r2SCAN meta-GGA gives La₃Pt₂AuIn₃ [P6̄2m] a worst-axis ρ0λ of 48.8 ×10⁻¹⁶ Ω m².
r2SCAN meta-GGA gives Nb₃Fe₈In [P3m1] a worst-axis ρ0λ of 23.7 ×10⁻¹⁶ Ω m² and a spin polarization P of the electric current of -10 %.
r2SCAN meta-GGA predicts that La₂Zn [P4/mmm] has a worst-axis ρ0λ of 93.7 ×10⁻¹⁶ Ω m².
r2SCAN meta-GGA gives CaLa₃Mg₂ [P4/mmm] a worst-axis ρ0λ of 156 ×10⁻¹⁶ Ω m².
r2SCAN meta-GGA predicts that Sr₄Cu₃In [Pmm2] has a worst-axis ρ0λ of 38.7 ×10⁻¹⁶ Ω m².
r2SCAN meta-GGA predicts that CaEuPb₂ [P4/mmm] has a worst-axis ρ0λ of 65.2 ×10⁻¹⁶ Ω m².
r2SCAN meta-GGA predicts that zinc (Zn) [P6₃/mmc] has a worst-axis ρ0λ of 10.7 ×10⁻¹⁶ Ω m².
r2SCAN meta-GGA predicts that TaCr [P63/mmc] has a worst-axis ρ0λ of 21.5 ×10⁻¹⁶ Ω m².
r2SCAN meta-GGA gives Ca₂Cu₇In₁₂ [P3̄] a worst-axis ρ0λ of 22.1 ×10⁻¹⁶ Ω m².
r2SCAN meta-GGA gives Y₂Ir₂In [Immm] a worst-axis ρ0λ of 25.3 ×10⁻¹⁶ Ω m².
r2SCAN meta-GGA predicts that Sn2PSe [R-3m] has a worst-axis ρ0λ of 13.7 ×10⁻¹⁶ Ω m².
r2SCAN meta-GGA predicts that Ti₈NiPd₃ [P4/mmm] has a worst-axis ρ0λ of 19.9 ×10⁻¹⁶ Ω m².
r²SCAN+rVV10 gives Sr₂Co₃ [P3̄m1] a worst-axis ρ0λ of 113 ×10⁻¹⁶ Ω m².
r2SCAN meta-GGA gives BaAgAu2Ga [I-4m2] a worst-axis ρ0λ of 26.5 ×10⁻¹⁶ Ω m².
r²SCAN+rVV10 gives ordered AgTe₀.₅Se₁.₅ [Cc] a worst-axis ρ0λ of 972 ×10⁻¹⁶ Ω m².
r2SCAN meta-GGA predicts that CaLaPd₄Si₄ [P4/mmm] has a worst-axis ρ0λ of 12.8 ×10⁻¹⁶ Ω m².
r2SCAN meta-GGA gives TaRh₆Pt₂ [C2/m] a worst-axis ρ0λ of 10.5 ×10⁻¹⁶ Ω m².
r2SCAN meta-GGA gives VFe₄Ni₃ [Immm] a worst-axis ρ0λ of 25.9 ×10⁻¹⁶ Ω m² and a spin polarization P of the electric current of 34 %.
r2SCAN meta-GGA gives Sr₃MgZn₃ [Cmcm] a worst-axis ρ0λ of 41.7 ×10⁻¹⁶ Ω m² and a spin polarization P of the electric current of 8 %.
r2SCAN meta-GGA gives Y₃RuN [Cmcm] a worst-axis ρ0λ of 83.7 ×10⁻¹⁶ Ω m² and a spin polarization P of the electric current of -1 %.
r2SCAN meta-GGA gives YHfN₂ [R3̄m] a worst-axis ρ0λ of 12.9 ×10⁻¹⁶ Ω m².
r2SCAN meta-GGA gives Sr₂Ru₃B₅ [C2] a worst-axis ρ0λ of 53.4 ×10⁻¹⁶ Ω m².
r2SCAN meta-GGA gives CaMnRhGe2 [I-4m2] a worst-axis ρ0λ of 36.2 ×10⁻¹⁶ Ω m².
r2SCAN meta-GGA gives Sr₂Au₃Zn [Fmmm] a worst-axis ρ0λ of 21.3 ×10⁻¹⁶ Ω m².